crystal, space group, case, method, remark, result, experiment
LiH3O2, C2/m, -, RPA@r2SCAN, -, ΔE_f -1.4 eV/atom, "formation enthalpy -188.77 kcal/mol (single crystal, 298 K)"
Zr2MnPt9, "P4/mmm, tetragonal", "neutral Zr-on-Pt antisite defect (site 1 of 4), 24-atom cell, from the pure elements", r2SCAN, -, formation energy E_f -1.2 eV, -
Ga3PAsSb, "Cm, monoclinic", "Bi substitutional on Sb (site 2 of 2), 8.33% Bi", r2SCAN, -, lattice parameter along the a axis 21.12 Å; lattice constant b 4.058 Å; c 6.688 Å; average distance from the dopant site to its 4 nearest neighbors 2.644 Å; relative change in volume per atom 0.336 %, -
CaPt4Ge2, P42/mnm, "(001) surface, 5.9 Å film", r2SCAN, -, workfunction 4.4 eV, -
K2LiScCl6, "I4/m, tetragonal", -, MACE-MPA-0+D3(BJ) (machine-learned potential), -, volume per atom 24 Å3/atom, -
HfTi2MoN4 (11-20) surface, "P-3m1, trigonal", 5.9 Å film, optB88-vdW, "doubtful: the cells may differ in a second way, such as a distortion that only some of them made, so their differences needn't come from the stated change", electronic DOS in a window of about ±0.2 eV centered on the Fermi energy 0.407 states/eV per atom, -
TlFeSe2 (1 0 0) surface, "C2/m, monoclinic", 5.1 Å film, PBEsol, -, calculated electronic band gap 0.0 eV, bulk TlFeSe2 (C2/m): band gap 0.68 eV (electrical conductivity vs temperature)
LaYMo2O8, "I-4m2, tetragonal", -, MS0, -, magnetic moment 0.2 Bohr magnetons per atom, -